Within r2SCAN+D3(BJ), Li2AlGaC2 in P-4m2 is found to have an excess enthalpy over a mechanical mixture of F-43m LiGaC and F-43m LiAlC of -0.732 meV per atom.